Simulation summary

compound & space group & case & method & remark & result \\
\hline
ScAsTe & - & (010) surface slab, ~8 Å thick, indexed on the ordered crystal's axes, outermost As replaced by Bi & PBEsol & - & calculated energy band gap 0.00 eV \\
monoclinic HgZnSSe (010) & Pm & t_film = 14.1 Å & HSE06 & - & mean nearest-neighbour distance 2.412 Å; slab thickness d between the centres of the outermost atoms 12.49 Å; min. internuclear distance 2.272 Å \\
tetragonal YGeS (101) & P4/nmm & t_film = 13.7 Å & r2SCAN & - & surface energy σ 0.87 J/m^2 \\
tetragonal Ti5Au2Al (100) & I4/mmm & t_film = 10.0 Å & HSEsol & - & workfunction 4.09 eV \\
B2 ruthenium aluminide & Pm-3m & rhenium substitutional on ruthenium (Re_{Ru}), 1/16 substitution & r2SCAN+SOC & - & substitution energy E_sub 1.34 eV \\
Ti3Ir2Ge3 & P-62m & Al substituting for Ge, 1 in 9 & HSE12s & - & N(E) within ~0.4 eV of E_F 0.459 states/eV per atom \\
monoclinic Ba3Zn4Ge2 (110) & C2/m & t_film = 12.4 Å & HISS & - & workfunction 3.13 eV \\
TaNb14Mo & P4/mmm & neutral Nb vacancy (site 2 of 5), 32-atom cell, from the pure elements & r2SCAN & - & energy of formation 2.53 eV \\
rhombohedral Sc2Zn2O5 & R3m & - & HSE06 & - & calculated largest gap near E_F 4.259 eV; calculated energy gap between occupied and unoccupied states 4.259 eV \\
orthorhombic BaPd2Al5 (010) & Immm & t_film = 7.3 Å & BEEF-vdW & - & N(E) within ~0.2 eV of E_F 0.653 states/eV per atom \\
monoclinic V2CdBr6 & C2/m & - & SevenNet-l3i5+D3(BJ) (machine-learned potential) & not the ground state; without LO-TO splitting & maximum zone-center phonon frequency (no LO-TO splitting) 277 1/cm \\
triclinic InAl2B2As5 & P1 & neutral boron monovacancy (V_{B}) (site 1 of 2), 30 atoms/cell & HSE06 & - & calculated largest gap near E_F 0.496 eV; calculated energy gap between occupied and unoccupied states 0.000 eV \\